DFT results

Task: estimate the r²SCAN result for RuO2 (P42/mnm).
Answer: photon-energy span of the optically clear window above the lowest-lying plasmon mode 0.35 eV, hyperbolic window width ΔE 0.00 eV, CIE 1976 a,b chroma 50, L* value 67, CIELAB red–green component 41 and b* color value (+ yellow, − blue) 28

Task: estimate the r2SCAN+rVV10 result for ThGeTe (I4/mmm, no. 139).
Answer: photon-energy span of the optically clear window above the lowest-lying plasmon mode 0.00 eV, hyperbolic window width ΔE 0.64 eV, CIE 1976 a,b chroma 9, L* value 68.8, CIELAB red–green component -2 and b* color value (+ yellow, − blue) -9

Q: What does r2SCAN+rVV10 give for Ca4InO5 (I4/m, no. 87)?
A: The photon-energy span of the optically clear window above the lowest-lying plasmon mode is 2.02 eV, the hyperbolic window width ΔE is 1.48 eV, the CIE 1976 a,b chroma is 7, the L* value is 39, the CIELAB red–green component is 3 and the b* color value (+ yellow, − blue) is -6.

Task: estimate the r²SCAN result for La2ON (R-3m, no. 166).
Answer: photon-energy span of the optically clear window above the lowest-lying plasmon mode 0.75 eV, hyperbolic window width ΔE 0.00 eV, CIE 1976 a,b chroma 72, L* value 47, CIELAB red–green component 70 and b* color value (+ yellow, − blue) 16

Q: What does r²SCAN give for Sc2AsSe (I4_1/amd, no. 141)?
A: The photon-energy span of the optically clear window above the lowest-lying plasmon mode is 0.00 eV, the hyperbolic window width ΔE is 0.00 eV, the CIE 1976 a,b chroma is 5, the L* value is 60, the CIELAB red–green component is -1 and the b* color value (+ yellow, − blue) is -5.

Q: What does r²SCAN give for Ca2AlTiO5 (Ima2, no. 46)?
A: The photon-energy span of the optically clear window above the lowest-lying plasmon mode is 3.49 eV, the hyperbolic window width ΔE is 1.05 eV, the CIE 1976 a,b chroma is 6, the L* value is 31, the CIELAB red–green component is -2 and the b* color value (+ yellow, − blue) is -6.

Task: estimate the r²SCAN result for IrWO6 (P2_1/c, no. 14).
Answer: photon-energy span of the optically clear window above the lowest-lying plasmon mode 0.00 eV, hyperbolic window width ΔE 0.10 eV, CIE 1976 a,b chroma 8, L* value 60, CIELAB red–green component -8 and b* color value (+ yellow, − blue) 3

Task: estimate the r²SCAN result for NbMoS4 (Pm, no. 6).
Answer: photon-energy span of the optically clear window above the lowest-lying plasmon mode 0.00 eV, hyperbolic window width ΔE 0.03 eV, CIE 1976 a,b chroma 5, L* value 67, CIELAB red–green component -2 and b* color value (+ yellow, − blue) -4

Task: estimate the r²SCAN result for Ba3Nb4O12 (Im-3m, no. 229).
Answer: photon-energy span of the optically clear window above the lowest-lying plasmon mode 2.18 eV, hyperbolic window width ΔE 0.00 eV, CIE 1976 a,b chroma 23, L* value 22, CIELAB red–green component -5 and b* color value (+ yellow, − blue) -23

Task: estimate the r²SCAN result for Hf5NbN6 (C2/m, no. 12).
Answer: photon-energy span of the optically clear window above the lowest-lying plasmon mode 0.00 eV, hyperbolic window width ΔE 0.00 eV, CIE 1976 a,b chroma 6, L* value 92.6, CIELAB red–green component -1 and b* color value (+ yellow, − blue) 5

Task: estimate the r²SCAN result for ScHf2N3 (P-3m1).
Answer: photon-energy span of the optically clear window above the lowest-lying plasmon mode 0.18 eV, hyperbolic window width ΔE 0.00 eV, CIE 1976 a,b chroma 39, L* value 95, CIELAB red–green component -12 and b* color value (+ yellow, − blue) 37

Task: estimate the r²SCAN result for MgSc2S3 (I4/mmm).
Answer: photon-energy span of the optically clear window above the lowest-lying plasmon mode 1.04 eV, hyperbolic window width ΔE 0.85 eV, CIE 1976 a,b chroma 54, L* value 68.9, CIELAB red–green component 4 and b* color value (+ yellow, − blue) 54